Calculated properties

hafnium zirconium sulfide HfZrS4, two-dimensional crystal, +3% biaxial strain in its plane; HSE06; ionization potential: 7.15 eV
ZrPtS4, sheet, -1% uniaxial strain in its plane, at right angles to a shortest lattice vector; LDA; ionization potential: 6.00 eV
Sn2Ge2P2IBr, two-dimensional crystal, +0.75% biaxial strain in its plane; PBE (remark: doubtful); ionization potential: 5.27 eV
WSe2, sheet; PBEsol; ionization potential: 5.26 eV
InGaSSe, two-dimensional crystal; BLYP (remark: doubtful); ionization potential: 5.65 eV
Mg2H2O3, two-dimensional crystal, +3% biaxial strain in its plane; HSE06@PBE; ionization potential: 5.20 eV
Hf6S10TeSe, two-dimensional crystal, +1% biaxial strain in its plane; HSE06; ionization potential: 6.28 eV
tin oxide SnO, two-dimensional crystal, +1% uniaxial strain along a shortest lattice vector; MS2; ionization potential: 5.79 eV
Sb2STe2, two-dimensional crystal, +2.4% biaxial strain in its plane; PBE0@PBE; ionization potential: 6.03 eV
Al2NCl, two-dimensional crystal; PBE; ionization potential: 5.39 eV
AgP2BiTe6, two-dimensional crystal; PW91 (remark: doubtful); ionization potential: 5.30 eV
SnPtS2Se2, two-dimensional crystal; LDA; ionization potential: 6.14 eV